DFT results

Ag1 As1 Sr1 (P6_3/mmc) by HSE → formation energy -0.89 eV per atom
At2 Ca1 (P-3m1) by rev-vdW-DF2 → formation energy -1.63 eV per atom
Al4 As3 Sb1 (I2_12_12_1) by r²SCAN+rVV10 (remark: doubtful: it includes the strain energy of another functional's geometry) → formation energy -0.49 eV per atom
HgAlGaSe2Te2 (C2) by HSE → formation energy -0.58 eV per atom
C4H9AsO4S (Pc) by rVV10 → formation energy -0.46 eV per atom
C1 Hf3 N2 (C2/m), C2/m order with 50% unlike pairs by TPSS (remark: doubtful: it includes the strain energy of another functional's geometry) → formation energy -1.66 eV per atom
Pb3In2O5Se (P4/mmm) by r²SCAN → formation energy -1.26 eV per atom
Bi2 Mn6 P1 (P-62m) by SCAN+rVV10 → formation energy 0.01 eV per atom
Mn2FeAs (F-43m) by LDA → formation energy -0.07 eV per atom
Co1 Mn1 Pt1 Sn1 (F-43m) by SOGGA11 → formation energy -0.31 eV per atom
Fe1 Nb6 Pd1 (Pm-3) by r²SCAN+rVV10 → formation energy -0.03 eV per atom
Li2Se2SbPS2 (Pm) by PET-MAD-S 1.6 (machine-learned potential) → formation energy -0.69 eV per atom
AgAlZrTe4 (I-4) by r²SCAN → formation energy -0.54 eV per atom
Ag1 Al4 Na2 Pd3 (P-4m2) by GGA-PBEsol → formation energy -0.36 eV per atom
Hf3MoCo2Ge3 (Amm2) by GGA-PBEsol → formation energy -0.66 eV per atom
Ba3 F1 Ga1 O4 (I4/mcm) by r²SCAN → formation energy -3.00 eV per atom